Computed values

Compound, Symmetry, Case, Method, Remark, net magnetization [μB per atom]
hexagonal CsVCl3, P63/mmc, "(11-20) surface, 10.8 Å film", r²SCAN, not the ground state, 0.6